{"compound": "V6InSb", "space_group": "Pm-3, No. 200", "method": "DFT-r2SCAN", "mean Bader basin volume V_Bader of V [Å³]": 13.4, "mean Bader basin volume V_Bader of In [Å³]": 21.8, "mean Bader basin volume V_Bader of Sb [Å³]": 24.4}